- Ga2O3 in the amorphous phase, O atom (bonded to 4 Ga; 3.06 Å from the defect) at an O vacancy (charge 0; the missing O was bonded to 3 Ga; nearest metals Ga at 1.5 Å, Ga at 1.6 Å, Ga at 2.5 Å, Ga at 3.3 Å and Ga at 3.3 Å): r²SCAN (remark: such values missed their lab check; a learned potential made the glass) ¹⁷O quadrupole coupling constant (C_Q) -2.90 MHz, electric field gradient asymmetry parameter 0.53